compound	space group	case	theory	remark	result
HBr adsorbed on Si(111), with one CH3 on each top Si atom	-	coverage 0.87 per nm², intact	HSE06-D3//r2SCAN+rVV10	not checked against measurements	E_ads (negative for stable adsorption) -0.17 eV
ScSi	#63	random vacancies on the Sc sublattice, 6.2 defects per 100 lattice sites, i.e. 12% of the Sc sublattice	DFT (PBEsol)	-	ρ 3.19 g/cm^3; relative volume difference from the pristine crystal with the same number of sites (uncertain by 0.5 percentage points or more) -0.7 %
amorphous InGaZnO_x (In/Ga/Zn molar ratio 3/1/1)	-	Zn atom (bonded to 3 O at 1.90 to 1.95 Å), pristine structure from quench run 1	DFT (r2SCAN)	such values missed their lab check; a learned potential made the glass	⁶⁷Zn quadrupole coupling constant (C_Q) 45.1 MHz; EFG tensor asymmetry 0.38
water molecule taken up intact or as two OH groups by an amorphous oxide of indium, gallium and zinc in the atomic ratio 1:1:4	-	Fermi level at the conduction band minimum, against water vapour	HSE06 (relaxed in HSE06)	a learned potential made the glass; not checked against measurements, and a related check on crystals missed; without dispersion	standard deviation over sites beside voids of the formation energy (charge 0, as two hydroxyls) 0.15 eV; standard deviation over sites beside voids of the formation energy (charge 0, as a whole molecule) 0.56 eV
Co(Me-amd)2 adsorbed on Si-terminated CoSi2(111)	-	Me-amd: N,N'-dimethylacetamidinate	optB88-vdW//rev-vdW-DF2	the same calculation in rev-vdW-DF2 missed its lab check on binding energies	harmonic ΔG_ads at 200 °C, 10 Pa -2.13 eV; harmonic ΔG_ads at 300 °C, 10 Pa -1.74 eV; harmonic ΔG_ads at 400 °C, 10 Pa -1.36 eV
YCoIn5	#123	crystal structure from r2SCAN	r2SCAN with spin–orbit coupling	-	G/A (ballistic) across (001) 0.294 ×10¹⁵ S/m²; G/A (ballistic) across (100) 0.398 ×10¹⁵ S/m²; G/A (ballistic) across (110) 0.436 ×10¹⁵ S/m²; G/A (ballistic) across (101) 0.391 ×10¹⁵ S/m²; G/A (ballistic) across (111) 0.416 ×10¹⁵ S/m²
ZnO (space group P63mc) doped with 1.2×10²¹ cm⁻³ Lu (2.78% of the Zn sublattice)	-	neutral dopants arranged periodically, fixed undoped r2SCAN cell, without spin-orbit interaction	LAK on r2SCAN geometries	not checked against measurements	Fermi level relative to the conduction band minimum 1.165 eV
O occupying an interstitial site at an asymmetric Σ = 75 grain boundary (52.2°, boundary planes (3 -4 0) and (2 -11 10)) in CsCl-type NiAl	-	number 17 of 141 candidate sites, most stable first, ranked by a machine-learned force field, solute areal density 0.81 nm⁻²	PBEsol + Landauer transport	the same calculation in r2SCAN missed its lab check on pure metals' clean boundaries; may depend on the cell's size; may not be converged	solute-induced increase in specific grain boundary resistance 0.042 fΩ m²; resistance-area product 0.731 fΩ m²; electron reflection coefficient R (mean), (3 -4 0) side incidence 42.8 %; electron reflection coefficient R (mean), (2 -11 10) side incidence 43.3 %; Landauer conductance per unit area 0.5889 ×10¹⁵ S/m²